crystal & space group & measured & method & computed widest gap in the density of states around E$_F$ [eV] & computed HOMO-LUMO energy gap ΔE$_{HL}$ [eV] \\
\hline
GeBi$_2$Te$_4$ & No. 160 & GeBi2Te4 (R-3m): band gap 0.18 eV & rVV10 & 0.333 & 0.333 \\